Computed values

OH-terminated α-cristobalite SiO<sub>2</sub>(101) with 4.9 single Si-OH groups per nm², band of the skeletal bend at CH bonded to two C and Zr (mixed with the bend of CH bonded to two C and Zr; skeletal bend at Zr bonded to five C, two N and O; the higher in wavenumber of 2 such; 2 modes per cell) at the reacting site after the step O-SiMe3* + ZrCp(NMe2)3 → O-Zr(C5H5)(NMe2)2* + SiMe3(NMe2) (earlier: SiMe3(NMe2) binds at O-H and loses NMe2 as HNMe2), 1.6 nm² cell
functional: r²SCAN+rVV10
remark: not checked against measurements; the product may have lower forms
infrared intensity (per cell, field normal to the surface): 0.3 km/mol

B1 zirconium(III) nitride, Cd atom occupying a Zr lattice site
functional: r2SCAN
remark: not checked against measurements
relaxation volume: 2.5 Å³
slope of the formation energy with tensile biaxial strain in the (001) plane: -64 meV/%
slope of the formation energy with tensile strain under uniaxial stress along [100]: -26 meV/%

a-In–Ga–Zn–O with cation ratio In:Ga:Zn = 2:3:1, In atom (bonded to 6 O and 1 H; to 6 O without the defect; 1.97 Å from the defect) at interstitial H (charge -1; as H on metal; nearest metals In at 1.9 Å, In at 2.0 Å, Ga at 3.0 Å, Ga at 3.2 Å and In at 3.4 Å)
functional: r2SCAN
remark: such values missed their lab check, which had only other elements; a learned potential made the glass; the structure isn't a minimum in HSE06; usually not the lowest form at this charge
quadrupole coupling C_Q of ¹¹⁵In: -290 MHz
field-gradient asymmetry η: 0.50

NiSi (Pnma), La on Si's site, rich limits set by the pure elements or spontaneous vacancies, ignoring other compounds
functional: r2SCAN
remark: not checked against measurements; may not be converged with the cell's size
solution energy (Ni-rich, La from bulk La): 1.71 eV
solution energy (Si-rich, La from bulk La): 2.66 eV

single titanium adatom on the fluorine-terminated (111) surface of silicon (one fluorine atom per top-layer atom)
functional: HSE06+D3(BJ)//r²SCAN+rVV10
remark: the same calculation in r2SCAN+rVV10 missed its lab check on metal adatoms; the adatom is metastable, as it's lower once it enters or rearranges the surface; the program warned about an electronic state; an idealized termination
adsorption energy from the free atom (negative if bound): -2.746 eV

amorphous In-Ga oxide (In:Ga = 3:1), O atom (bonded to 2 In and 1 Ga; 1.99 Å from the defect) at interstitial H (charge -1; as a hydroxyl; nearest metals Ga at 2.3 Å, In at 2.6 Å, In at 2.8 Å, Ga at 3.0 Å and In at 3.3 Å)
functional: HSE06 on r²SCAN geometries
remark: such values missed their lab check; a learned potential made the glass; the structure isn't a minimum in HSE06; it may ionize in a larger cell; metals trap two of the electrons, and in HSE06 such forms are almost never as stable as charge +1; includes a lasting rearrangement of the glass
quadrupole coupling C_Q of ¹⁷O: 5.78 MHz

amorphous In-Ga-Zn oxide (In:Ga:Zn = 2:1:3), Ga atom (bonded to 4 O; 3.68 Å from the defect) at an O vacancy holding two H (charge +2; as one H on metal and a hydroxyl; the missing O was bonded to 2 In and 2 Zn; nearest metals In at 2.1 Å, In at 2.2 Å, Zn at 2.6 Å, Zn at 3.1 Å and Zn at 3.2 Å)
functional: r2SCAN
remark: not checked against measurements; a learned potential made the glass; without the cell's charged background, about 0.2 eV higher per unit of positive charge; with the core hole its sign may differ
initial-state Ga 1s binding-energy shift (relative to its element's mean in the defect-free film): -0.09 eV
initial-state Ga 1s binding-energy shift (relative to the same atom without the defect): 0.01 eV

the reactant complex of the gas-phase abstraction Si(OCH3)4 + Br → Si(OCH2)(OCH3)3 + HBr, doublet
functional: ωB97X-D3(BJ)
C-H distance (bond that the reaction breaks): 1.10 Å
C-H Mayer bond order (bond that the reaction breaks): 0.97
Br-H distance (bond that the reaction forms): 3.15 Å
Br-H Mayer bond order (bond that the reaction forms): 0.00

the reaction CHC* → CH* + C* on Ru/Si-terminated CsCl-type RuSi(110) precovered with 14.4 Si per nm², 0.97 nm² cell
functional: harmonic transition-state theory on rev-vdW-DF2
remark: this method missed its lab check on clean surfaces' barriers; the surface itself rearranges; an adsorbed state may be short-lived
log10 of the backward rate constant in s⁻¹ (300 °C, per site at unit coverages): -11.3

amorphous InGaZnO<sub>4</sub> surface bearing 6.9 OH groups per nm², reaction O-SiH2Cl* + H2O → O-SiH2(OH)* + HCl (co-reactant's ligand exchange; following O-H* + SiH2Cl2 → O-SiH2Cl* + HCl; the grafted Si is bonded to one O of the surface), 1.16 nm² cell
functional: r²SCAN+rVV10
remark: one patch of a glass that a learned potential made; other bonds change too; the saddle covers only part of the step
zero-point correction to the activation barrier (from the adsorbed state): 0.02 eV
zero-point correction to the transition-state energy (relative to the separated reactants): 0.13 eV

F⁻-mediated oxidation of the Si-Si linkage of cluster SiH<sub>2</sub>(OH)-SiH<sub>3</sub> (silicon model) by H<sub>2</sub>O<sub>2</sub> in H2O, 3 further explicit waters, etchant at 1 mol/L, its parts already together, multistep oxidation
functional: r²SCAN-D4/SMD//B3LYP-D4
remark: this method missed its lab check
Gibbs energy of the reactant complex relative to the separated reactants (25 °C): 6.5 kJ/mol
Gibbs energy of the first intermediate relative to the separated reactants (adduct, 25 °C): 36.5 kJ/mol
Gibbs energy of the second transition state relative to the separated reactants (2 H transfers, 25 °C): 37.5 kJ/mol
Gibbs energy of the second intermediate relative to the separated reactants (adduct, 25 °C): 36.0 kJ/mol
Gibbs energy of the third transition state relative to the separated reactants (Si-O forms, Si-Si breaks, O-O breaks and H transfer, 25 °C): 23.0 kJ/mol
Gibbs energy of the product complex relative to the separated reactants (25 °C): -513.7 kJ/mol

amorphous Ga-Zn oxide (Ga:Zn = 1:2), Zn atom (bonded to 4 O at 1.90 to 2.20 Å), defect-free, quenched sample 3
functional: r²SCAN with semicore states
remark: such values missed their lab check; a learned potential made the glass
quadrupole coupling C_Q of ⁶⁷Zn: 23.0 MHz